the (001) Nb$_{5}$Si$_{2}$As surface in I4/mcm was studied in r²SCAN, where its surface formation energy equals 2.1 J m-2.

Within r²SCAN+rVV10, the (20-21) Y$_{3}$Pd$_{2}$Ag$_{3}$ surface in P-62m is found to have a surface formation energy of 1.3 J m-2.

The (1-21) surface of Bi16SiO19(SO3)7 in P1 was studied in r²SCAN, where its surface formation energy equals 0.4 J m-2.

The (0001) surface of In3Te2 in R-3m was studied in RPBE, where its surface formation energy equals 0.1 J m-2.